Computed values

| compound | symmetry | method | ⟨d_NN⟩ for N [Å] |
|---|---|---|---|
| indium gallium aluminum nitride (In2GaAlN4) | Pm, #6 | DFT-PBE | 1.950 |